DFT-PBE gives HfTaNb₂Si₄ (hafnium tantalum niobium silicide) in Pmmm, #47 (at 5 GPa) a volume of 15.8 Å³/atom.